{"formula": "(001) MgMnF4 surface", "sg": "C2/c", "case": "slab thickness = 7.3 Å", "xc": "HISS", "maximum spin magnetic moment on a single atom [Bohr magnetons]": 4.376}
{"formula": "SrCrMn2F8", "sg": "Cmmm", "case": "(100) surface, 3.5 Å film", "xc": "AM05", "remark": "not the ground state", "maximum spin magnetic moment on a single atom [Bohr magnetons]": 4.595}
{"formula": "Ag2MnF5", "sg": "C2/c", "xc": "LDA", "maximum spin magnetic moment on a single atom [Bohr magnetons]": 3.820}
{"formula": "rhombohedral perovskite potassium niobate", "case": "Mn at the Nb position, site fraction 1/7", "xc": "PBEsol", "maximum spin magnetic moment on a single atom [Bohr magnetons]": 2.564}